{"formula": "Ta adatom on freestanding 1H-MoS2 (monolayer) with a triple S-column vacancy around one ring", "xc": "RPBE on r²SCAN+rVV10 geometries", "remark": "not checked against measurements; leaving the opening costs more; at its deepest site the atom has taken the place of one Mo, which it pushed off", "permeation barrier across the sheet, referenced to the lowest-energy site [eV]": 2.27}